With transition-state theory on r²SCAN+rVV10, we obtain for the reaction O-[C4H12NSi]* + CoCp2 → O-Co(C5H5)* + [C4H12NSi]C5H5 (CoCp2 = bis(cyclopentadienyl)cobalt) at a full inhibitor layer of bis(dimethylamino)dimethylsilane (bound by SiMe2(NMe2)2 + H* → SiC4H12N* + C2H7N; 2.1 per nm²), less one molecule per cell, on OH-terminated amorphous SiO2 (4.1 OH nm⁻²) (A = 1.45 nm², P = 10 Pa) (remark: not checked against measurements; from a constrained structure, not a true saddle; one patch of a glass that a learned potential made; the reference layer relaxed to a lower form; the slab has a lower form; with estimated vibrations) a log10 of the pre-exponential factor for the reaction from the adsorbed state in s⁻¹ at 250 °C of 11.2 and a log10 of the forward rate constant from the adsorbed state (s⁻¹) at 250 °C of -20.5.